{"compound": "CaNi5N4", "space_group": "#123", "method": "r2SCAN", "formation energy per atom [eV/atom]": 0.06}
{"compound": "Sn(OH)Br", "space_group": "P31", "method": "r²SCAN+rVV10", "formation energy per atom [eV/atom]": -1.03}
{"compound": "GeSe2", "space_group": "P-3m1", "system": "no spin", "method": "r²SCAN+rVV10", "formation energy per atom [eV/atom]": -0.17, "expt.": "GeSe2 (phase not stated): formation enthalpy = -93.2 kJ/mol (298.15 K)"}
{"compound": "K2CoO3", "space_group": "#12", "method": "r2SCAN", "formation energy per atom [eV/atom]": -1.47}
{"compound": "Si9CO20", "space_group": "#82", "method": "PBE0", "formation energy per atom [eV/atom]": -2.72}
{"compound": "Os2FeAl", "space_group": "P-3m1", "method": "r2SCAN", "formation energy per atom [eV/atom]": -0.04}
{"compound": "BaIr5B3", "space_group": "Cm", "method": "r2SCAN", "formation energy per atom [eV/atom]": -0.38}
{"compound": "Fe6CoRh5", "space_group": "#71", "method": "r2SCAN", "formation energy per atom [eV/atom]": -0.22}
{"compound": "Li3In2Se4F", "space_group": "#119", "method": "r2SCAN", "formation energy per atom [eV/atom]": -1.40}
{"compound": "BaNi3Ir2O12", "space_group": "#147", "method": "r2SCAN", "formation energy per atom [eV/atom]": -1.13}
{"compound": "Ni3Bi2S2", "space_group": "P1", "method": "r²SCAN+rVV10", "formation energy per atom [eV/atom]": -0.16}
{"compound": "InTaN", "space_group": "#156", "method": "r2SCAN", "formation energy per atom [eV/atom]": -0.55}
{"compound": "MnCrBO4", "space_group": "#62", "method": "HSE06", "formation energy per atom [eV/atom]": -2.27}
{"compound": "ZrO2(CO2)", "space_group": "#5", "method": "r²SCAN+rVV10", "formation energy per atom [eV/atom]": -2.55}
{"compound": "IrSbTe4", "space_group": "#1", "method": "r²SCAN+rVV10", "formation energy per atom [eV/atom]": -0.19}
{"compound": "CsMn4AsTe3", "space_group": "#38", "method": "r²SCAN+rVV10", "formation energy per atom [eV/atom]": -0.69}
{"compound": "Mn13O16(PO4)2", "space_group": "#98", "method": "HSE06", "formation energy per atom [eV/atom]": -1.98}
{"compound": "CoPd6Te", "space_group": "#225", "method": "r2SCAN", "formation energy per atom [eV/atom]": -0.07}
{"compound": "VMoSiO5", "space_group": "#15", "method": "r²SCAN+U", "formation energy per atom [eV/atom]": -2.58}
{"compound": "Mn2Al2C3", "space_group": "#166", "method": "PBEsol", "formation energy per atom [eV/atom]": 0.14}
{"compound": "MgTi2VN4", "space_group": "#119", "method": "PBEsol", "formation energy per atom [eV/atom]": -1.50}
{"compound": "Ni3GeS5", "space_group": "#63", "method": "r²SCAN+rVV10", "formation energy per atom [eV/atom]": -0.21}
{"compound": "SrAg5Bi3", "space_group": "#11", "method": "r2SCAN", "formation energy per atom [eV/atom]": -0.21}
{"compound": "Zr2TiMo4Se14", "space_group": "#149", "method": "r²SCAN+rVV10", "formation energy per atom [eV/atom]": -1.04}
{"compound": "NiInO3", "space_group": "#63", "method": "r²SCAN+U", "formation energy per atom [eV/atom]": -1.35}
{"compound": "Cu2TaO3", "space_group": "P2/c", "method": "r2SCAN", "formation energy per atom [eV/atom]": -1.82}
{"compound": "1T-TiSe2", "space_group": "#164", "system": "non-spin-polarized", "method": "r²SCAN+rVV10", "formation energy per atom [eV/atom]": -1.30}
{"compound": "MgScVS4", "space_group": "#8", "method": "r²SCAN+rVV10", "formation energy per atom [eV/atom]": -1.64}
{"compound": "BaMnTaO5", "space_group": "#12", "method": "r²SCAN+U", "formation energy per atom [eV/atom]": -2.95}
{"compound": "LaGeP2", "space_group": "P1", "method": "r²SCAN+rVV10", "formation energy per atom [eV/atom]": -0.90}
{"compound": "TiAgAu2P5", "space_group": "#11", "method": "r²SCAN+rVV10", "formation energy per atom [eV/atom]": -0.24}
{"compound": "SrNbWO6", "space_group": "P-1", "method": "r2SCAN", "formation energy per atom [eV/atom]": -2.83}